Calculated properties

CaInCl3 (space group Cmcm, #63) by DFT (PBEsol) => mean atomic volume 27.3 A^3/atom
CoGe2 (space group Pnnm, #58) by r2SCAN meta-GGA => mean atomic volume 15.0 A^3/atom
TiMo5CuAg (space group Pmm2, #25) by DFT (PBEsol) => mean atomic volume 15.0 A^3/atom
Ga2SbBi (space group I-42d, #122) by r2SCAN meta-GGA => mean atomic volume 30.4 A^3/atom